{"formula": "GaN", "case": "rhodium atom occupying a gallium lattice site (Rh(Ga)), charge +1, spin 1/2, about C1 symmetry, nucleus: Ga with 4 N at 1.93 to 1.97 Å, 3.19 Å from the atom with the most spin", "xc": "PBEsol on HSE06 geometries", "remark": "the isotropic part lacks core polarization", "gallium-69 contact hyperfine constant [MHz]": -17.6, "⁶⁹Ga anisotropic hyperfine parameter b (A∥ = a + 2b) [MHz]": -0.91}
{"formula": "solid Fe(C16H21N) (C16H21N has SMILES CCCCN(Cc1ccc[cH-]1)C[c-]1cccc1)", "case": "molecular crystal, space group P21/c, 4 formula units per primitive cell", "xc": "rev-vdW-DF2", "average iron–carbon bond length [Å]": 2.028, "nearest N–H distance between neighboring molecules [Å]": 2.44, "nearest C–H distance between neighboring molecules [Å]": 2.67, "shortest intermolecular H···H distance [Å]": 2.24, "nearest Fe–C distance between neighboring molecules [Å]": 4.16}
{"formula": "α-cristobalite SiO2(101) with 4.9 single silanols per nm²", "case": "reaction O-SiCl3* + H2 → O-SiHCl2* + HCl (co-reactant's ligand exchange; following O-H* + SiCl4 → O-SiCl3* + HCl; the grafted Si is bonded to one O of the surface), 1.63 nm² cell", "xc": "RPBE//r²SCAN+rVV10", "remark": "r2SCAN+rVV10 missed its lab check on barriers", "activation energy Ea measured from the adsorbed state [eV]": 2.24, "energy of the transition state with respect to the infinitely separated reactants [eV]": 2.31, "back-reaction barrier from the surface-bound products [eV]": 1.61, "overall Ea (max. rise from any state to a later state, incl. desorption) [eV]": 2.31}
{"formula": "amorphous In-Ga oxide (In:Ga = 1:1)", "case": "O atom (bonded to 2 In and 1 Ga at 1.85 to 2.26 Å), defect-free, quenched sample 8", "xc": "HSE06 on r²SCAN geometries", "remark": "such values missed their lab check; a learned potential made the glass; the sign means little, as η is near 1", "NQCC C_Q for ¹⁷O [MHz]": 2.87}
{"formula": "Cu substituting for Co at the coincidence interface of Si-terminated CoSi2(111) with bcc Ta(110)", "case": "1.22 nm² of interface per solute atom, supercell with 5:8 surface cells, rotation angle 24.7°, in-plane strains in Ta of 0.5% and -1.5%", "xc": "r²SCAN", "remark": "this method missed its lab check; an idealized interface, with no sites tried inside the Ta; the conductor would break within itself first", "Δ(2γ_int) per solute atom in the Rice-Wang model, solute on the CoSi2 fracture surface (negative = embrittling) [eV]": -0.63, "W_sep(segregated) − W_sep(clean) per unit area, solute on the CoSi2 fracture surface [J m⁻²]": -0.08}
{"formula": "CHC(C)CHCHC* on Al-terminated Ni2Al3(10-11)", "xc": "rev-vdW-DF2", "net Bader charge of the adsorbate [e]": -5.09, "work function shift on adsorption at 1 adsorbate per 1.21 nm² [eV]": 0.17, "upper end of the adsorbate's harmonic vibrational spectrum [cm^-1]": 3037}
{"formula": "non-crystalline TiSi2O6", "case": "reaction Si-O + H2O → Si-OH + H-O of one molecule with one Si-O bond, at one typical 1.61 Å bond of the attacked SiO4 unit, leaving O shared by 2 Si with a bond angle of 155°, molecule adjacent prior to reaction", "xc": "r²SCAN+rVV10", "remark": "a learned potential made the glass; other bonds change too", "Bader effective charge of the Si being attacked [e]": 3.26, "net atomic charge of the leaving O from Bader analysis [e]": -1.64, "Bader charge q of the O from the incoming molecule [e]": -1.27, "QTAIM charge of the transferred H atom [e]": 0.64}
{"formula": "amorphous indium gallium zinc oxide with an atomic ratio of In:Ga:Zn = 10:1:1", "case": "O atom (bonded to 4 In; 2.81 Å from the defect) at an O vacancy (charge +2; the missing O was bonded to 2 In and 1 Ga; nearest metals Ga at 2.1 Å, In at 2.4 Å, In at 2.4 Å, Zn at 2.9 Å and In at 3.5 Å)", "xc": "LAK on r²SCAN geometries", "remark": "such values missed their lab check; a learned potential made the glass", "NQCC C_Q for ¹⁷O [MHz]": -1.09}
{"formula": "clean amorphous HfO2 after addition of HF at 10.0 nm⁻²", "case": "recoil ejection of HF from the surface, T = 0 K, supercell area 1.19 nm², outward normal recoil of the whole HF species, with its F atom 1.84 Å deeper than the topmost atom and 1 F–Hf bond to the surface", "xc": "r²SCAN+rVV10 on r²SCAN geometries", "remark": "not checked against measurements; a learned potential made the glass", "energy to remove a neutral HF fragment to infinity without any relaxation [eV]": 1.77}
{"formula": "R3m-phase InGaZnO4 doped on the Zn site at Ge/(Ge + Zn) = 25 at.% (3.1×10²¹ Ge atoms/cm³)", "case": "periodically doped crystal, Ga and Zn segregated by layer, neutral dopants in a Cs configuration, cell held at the pristine r2SCAN size and shape, no spin-orbit interaction", "xc": "TASK on r²SCAN geometries", "remark": "not checked against measurements; the host is distorted throughout the cell; the valence band edge is ill-defined", "shift caused by doping in the lowest of the levels split from the top of the valence band [eV]": -0.578, "share of the valence-band-edge spectral weight in the lowest split level [%]": 7, "shift caused by doping in the second lowest of the levels split from the top of the valence band [eV]": -0.400, "spectral weight of the second-lowest sublevel of the split valence band edge [%]": 10, "energy shift with doping of the third-lowest level split from the valence band edge [eV]": 0.072, "third-lowest split VB-edge level spectral weight [%]": 10}
{"formula": "SiGe (F-43m) with V on 3.12% of the Si sites (7.3×10²⁰ cm⁻³)", "case": "ordered alloy, periodic array of neutral dopants, at the undoped r2SCAN lattice, no spin-orbit coupling", "xc": "TASK on r²SCAN geometries", "remark": "the same calculation in HSE06 missed its lab check", "calculated shift in band-gap energy when the undoped host is given as many holes, balanced by a uniform negative background charge [eV]": 0.018, "optical effective mass of the undoped host with the same number of holes in a jellium background [m_0]": 0.294, "ħω_p (unscreened, undoped host with jellium background, equal hole density) [eV]": 1.85}
{"formula": "β-Ga2O3", "sg": "C2/m", "case": "Be on Ga's site next to S on O's site, charge +1, at a 4-fold site of Ga and a 3-fold site of O, C1 symmetry", "xc": "PBEsol at r²SCAN's lattice", "average Be–O bond length over 3 bonds to the defect Be [Å]": 1.624, "bond length r(S–O) in the defect centre [Å]": 1.714}
{"formula": "oxygen vacancy near the interface between Al2O3 and As-terminated In0.5Ga0.5As(001)", "case": "2.1 Å into the amorphous Al2O3 from interface 2, the lower As-terminated (001) face of In0.5Ga0.5As against Al2O3, at a site bonded to 3 Al", "xc": "TASK", "remark": "one site in one model; shallow levels aren't counted", "stable charge from the valence band maximum to the conduction band minimum of In0.5Ga0.5As [e]": 0.00}
{"formula": "clean NiO(100) slab", "case": "etch step CH2F2(g) → CH2F (on 1 Ni and 1 O) + F (on 1 Ni) (CH2F2 breaking its C-F bond), surface area of 1.38 nm² per cell", "xc": "transition-state theory on HSE06-D3(BJ)//r²SCAN+rVV10", "remark": "not checked against measurements; a lower path may exist; no Hubbard U", "log10 of the pseudo-first-order rate constant in s⁻¹ per free site, from the gas at 1 Torr and 25 °C": -37.2, "log10 of the pseudo-first-order rate constant in s⁻¹ per free site, from the gas at 1 Torr and 250 °C": -20.4, "log10 of the pseudo-first-order rate constant in s⁻¹ per free site, from the gas at 1 Torr and 600 °C": -11.2, "log10 of the first-order rate constant in s⁻¹ for reaction of the adsorbed reactant at 25 °C": -30.4, "log10 of the first-order rate constant in s⁻¹ for reaction of the adsorbed reactant at 250 °C": -11.9, "log10 of the first-order rate constant in s⁻¹ for reaction of the adsorbed reactant at 600 °C": -1.9}
{"formula": "non-crystalline Zr2Al2O7", "case": "reaction Al-O + H2 → Al-H + H-O of one molecule with one Al-O bond, at one 1.81 Å bond selected for low product energy, attacked Al coordinated by 5 O, leaving O by 2 Al and 1 Zr, its other bonds at 104° and 136° to the breaking bond", "xc": "rev-vdW-DF2 on r²SCAN+rVV10 geometries", "remark": "not checked against measurements; a learned potential made the glass; the search is unsure in glasses with a metal", "energy of the unreacted molecule adjacent to the bond vs. the isolated molecule and guest-free glass [eV]": 1.02}
{"formula": "AlN", "case": "calcium atom occupying an aluminum lattice site next to a magnesium atom occupying an aluminum lattice site (Ca(Al)–Mg(Al)), charge +1, spin 3/2, about Cs symmetry, nucleus: Al with 4 N at 1.86 to 1.89 Å, 1.86 Å from the atom with the most spin, mean of 2 alike", "xc": "PBEsol on HSE06 geometries", "remark": "a state with opposed spins is lower; the ground state is unsure; the isotropic part lacks core polarization", "a_iso(²⁷Al) [MHz]": -7.18, "axial part b of the aluminum-27 hyperfine interaction (A∥ = A_iso + 2b) [MHz]": 0.30}